Calculated properties

Calculations on monoclinic Ca2LaYGa4Si3Ge [Cm, No. 8] with LDA yield a density of states within about 0.4 eV of the Fermi level of 0.355 states/eV per atom.
Calculations on a substitutional zinc impurity at the palladium site in tetragonal SrPdAgGe2 [I-4m2, No. 119] (on 1 of 5 sublattice sites) with PBEsol yield a density of states within about 0.4 eV of the Fermi level of 0.406 states/eV per atom.
With HSEsol, we obtain for neutral antisite magnesium on the barium sublattice in trigonal Ba2Mg6Ga3 [P31m, No. 157] (33-atom host supercell) (remark: doubtful: the cell's symmetry or starting geometry may have kept it from a lower structure) a density of states within about 0.4 eV of the Fermi level of 0.507 states/eV per atom.
Calculations on a substitutional iodine impurity at the bromine site in triclinic Ag3Br2Cl2 [P-1, No. 2] (on 1 of 10 sublattice sites) with BEEF-vdW yield a density of states within about 0.4 eV of the Fermi level of 0.453 states/eV per atom.
Calculations on a neutral lanthanum-site vacancy (next to 12 La) in cubic MgLa7 [Fm-3m, No. 225] (32-atom host supercell) with HSE06 yield a density of states within about 0.4 eV of the Fermi level of 1.067 states/eV per atom.
With HSE06, we obtain for monoclinic Hf8C3N4 [C2/m, No. 12] a density of states within about 0.4 eV of the Fermi level of 0.186 states/eV per atom.
Calculations on monoclinic LaZr2CrN4 [P21/m, No. 11] with HISS yield a density of states within about 0.4 eV of the Fermi level of 0.206 states/eV per atom.
With GAM, we obtain for orthorhombic NiCuGa4 [Fmmm, No. 69] a density of states within about 0.4 eV of the Fermi level of 0.428 states/eV per atom.
Calculations on a substitutional antimony impurity at the arsenic site in orthorhombic GaAlNAs [P2221, No. 17] (on 1 of 8 sublattice sites) with HSE12s yield a density of states within about 0.4 eV of the Fermi level of 0.118 states/eV per atom.
With optB88-vdW, we obtain for a substitutional phosphorus impurity at the selenium site (site 4 of 4) in trigonal Pt5SSe4Te5 [P3m1, No. 156] (on 1 of 12 sublattice sites) a density of states within about 0.4 eV of the Fermi level of 0.360 states/eV per atom.
With BEEF-vdW, we obtain for monoclinic SrCuZn3 [C2/c, No. 15] a density of states within about 0.4 eV of the Fermi level of 0.519 states/eV per atom.
Calculations on Mg2Y3Au3In [Cm] with HSE06 yield a density of states within about 0.4 eV of the Fermi level of 0.545 states/eV per atom.
Calculations on a neutral vanadium-site vacancy (next to 4 Ru and 4 V) in cubic TaV2Ru [F-43m, No. 216] (32-atom host supercell) with PBEsol yield a density of states within about 0.4 eV of the Fermi level of 0.926 states/eV per atom.
With GAM, we obtain for Tl substituting for Al (site 2 of 2) in Sc12InAl3 [P4/mmm] (1 in 6) a density of states within about 0.4 eV of the Fermi level of 1.375 states/eV per atom.
With MS-PBEl, we obtain for trigonal Ti15RhAl8C8 [P3m1, No. 156] a density of states within about 0.4 eV of the Fermi level of 0.449 states/eV per atom.
With r2SCAN+rVV10, we obtain for tetragonal MnGa5 [I4/mcm, No. 140] a density of states within about 0.4 eV of the Fermi level of 0.435 states/eV per atom, a spin polarisation near the Fermi level of -47.44 % and a largest spin moment on one atom of 2.857 μB.